| formula | symmetry | system | functional | superconducting Tc at 0.1 holes/atom (r2SCAN) [K] | anisotropic Tc at a doping of 0.1 holes per atom (r2SCAN) [K] | λ (r2SCAN, 0.1 holes/atom) | logarithmic average phonon frequency ω_log at 0.1 holes per atom in r2SCAN [meV] |
|---|---|---|---|---|---|---|---|
| ZnAlSbTe | Pmm2 | carriers: holes, per-atom: 0.1 | r2SCAN | 0.2 | 0.2 | 0.36 | 9.4 |
| ScInS3 | R3c | carriers: holes, per-atom: 0.1 | r2SCAN | 3.0 | 3.3 | 0.59 | 13.5 |
| KSnAs | P63mc | carriers: holes, per-atom: 0.1 | r2SCAN | 1.2 | 1.3 | 0.52 | 8.1 |
| RhGeS | P21/c | carriers: holes, per-atom: 0.1 | r2SCAN | 4.0 | 4.1 | 0.59 | 17.7 |
| Sc2GeTe4 | C2/m | carriers: holes, per-atom: 0.1 | r2SCAN | 0.7 | 0.7 | 0.45 | 9.3 |
| GaS | R3m | carriers: holes, per-atom: 0.1 | r2SCAN | 3.0 | 3.4 | 0.60 | 12.6 |
| LiBe2GaTe4 | I-42m | carriers: holes, per-atom: 0.1 | r2SCAN | 1.7 | 1.7 | 0.58 | 9.5 |
| KInO | C2/m | carriers: holes, per-atom: 0.1 | r2SCAN | 1.7 | 1.7 | 0.54 | 11.7 |
| LiGa2AsSe2 | I-4m2 | carriers: holes, per-atom: 0.1 | r2SCAN | 0.3 | 0.3 | 0.39 | 9.3 |
| Ag2BeSnSe4 | I-4 | carriers: holes, per-atom: 0.1 | r2SCAN | 0.5 | 0.7 | 0.43 | 9.9 |
| wurtz-stannite Ag2HgGeS4 | - | carriers: holes, per-atom: 0.1 | r2SCAN | 0.5 | 0.6 | 0.46 | 7.3 |
| chalcopyrite LiGaTe2 | I-42d | carriers: holes, per-atom: 0.1 | r2SCAN | 2.4 | 2.5 | 0.80 | 5.3 |
| Mg2ZnTe3 | Cmc21 | carriers: holes, per-atom: 0.1 | r2SCAN | 0.3 | 0.3 | 0.45 | 5.7 |
| chalcopyrite CdSiP2 | - | carriers: holes, per-atom: 0.1 | r2SCAN | 1.7 | 2.0 | 0.48 | 18.6 |